Simulation summary

formula  space group  system  functional  remark  result  measured
orthorhombic Al$_2$Cu  Amm2, no. 38  1.5 GPa  PBEsol  doubtful  density of states N(E) averaged over approximately E$_F$ ± 0.2 eV 0.332 states/eV per atom  -
orthorhombic ZrPbO$_3$  Amm2, no. 38  under biaxial strain of +1.6% in the (001) plane  r²SCAN  -  distance from Zr to its farthest first-shell neighbor 2.212 Å; out-of-plane strain normal to (001) -1.435 %  -
YCl  -  sheet, +1.2% equibiaxial in-plane strain  PBEsol+SOC  -  density of states N(E) averaged over approximately E$_F$ ± 0.2 eV 1.685 states/eV per atom  -
hexagonal GaS  P$\bar{6}$m2, no. 187  -  PBE+D3(BJ)  -  density ρ 3.894 g/cm^3; average nearest-neighbor distance ⟨d$_{NN}$⟩ 2.356 Å; length of lattice vector a 3.608 Å; lattice parameter c 15.40 Å; average of the 3 shortest interatomic distances from the S site 2.356 Å  GaS (P63/mmc): density = 3.91 g/cm³
monoclinic WTa$_6$Ge$_7$  C2/m, no. 12  -  PBEsol  -  heat of formation 0.0 eV per atom  -
rhombohedral CdIr$_4$  R$\bar{3}$m, no. 166  under biaxial strain of +1.5% in the (0001) plane  PET-OMat-S (machine-learned potential)  -  average volume per atom 16 Å^3/atom  -
orthorhombic ZrTa$_2$HfSi$_4$  Pmm2, no. 25  -  r²SCAN  -  length of lattice vector a 3.040 Å; b lattice parameter 8.506 Å; lattice parameter c 5.223 Å; density ρ 9.148 g/cm^3; average nearest-neighbor distance ⟨d$_{NN}$⟩ 2.719 Å; shortest Hf nearest-neighbour distance 2.804 Å  -
Fe2NF2Cl  Pmmm  on the lattice of Ti2NF2Cl  PBEsol  -  density of states N(E) averaged over approximately E$_F$ ± 0.2 eV 0.773 states/eV per atom; electron spin polarization in an energy window around E$_F$ -22.54 %; maximum site-projected spin moment 2.860 μB  -
cubic GeSiO$_4$  F$\bar{4}$3m, no. 216  in the SnSiO$_4$ lattice  PBE  -  conduction-band effective mass 0.35 m_0  -
orthorhombic VGeSi  F222, no. 22  in the TiGeSi lattice  PBE  -  density of states N(E) averaged over approximately E$_F$ ± 0.2 eV 0.749 states/eV per atom  -
trigonal In$_4$SbAs$_3$  P3m1, no. 156  -  LDA  -  average volume per atom 29 Å^3/atom  -
trigonal TaHfCN  P3m1, no. 156  -  PBEsol  -  heat of formation -1.2 eV per atom  -
hexagonal Si$_3$P$_4$  P6$_3$/m, no. 176  1 GPa  PBE+D3  -  calculated band gap 0.0 eV  -
MnFeNi6  Fm-3m  -1.5% biaxial strain in the (001) plane  PBEsol  -  density ρ 9.086 g/cm^3; average nearest-neighbor distance ⟨d$_{NN}$⟩ 2.438 Å; shortest Mn nearest-neighbour distance 2.438 Å; distance from Mn to its farthest first-shell neighbor 2.477 Å; out-of-plane strain normal to (001) 1.651 %  -
Mg2Mn3AlSe8  R-3m  -  PBEsol  -  magnetic moment 0.8 Bohr magnetons per atom  -
MgZn3O4  Cm  at 7.5 GPa  CHGNet 0.3.0 (machine-learned potential)  -  average volume per atom 12 Å^3/atom  -